First-principles data

At the LAK on r²SCAN geometries level, an O atom (bonded to 1 In, 1 Ga and 2 Zn; 3.82 Å from the defect) at interstitial H (charge -1; as a hydroxyl; nearest metals In at 2.4 Å, Zn at 2.5 Å, Ga at 2.6 Å, Zn at 2.9 Å and In at 3.0 Å) in amorphous InGaZnO4 (remark: such values missed their lab check; a learned potential made the glass; the structure isn't a minimum in HSE06; it may ionize in a larger cell; metals trap two of the electrons, and in HSE06 such forms are almost never as stable as charge +1) shows a quadrupole coupling C_Q of ¹⁷O of 2.72 MHz.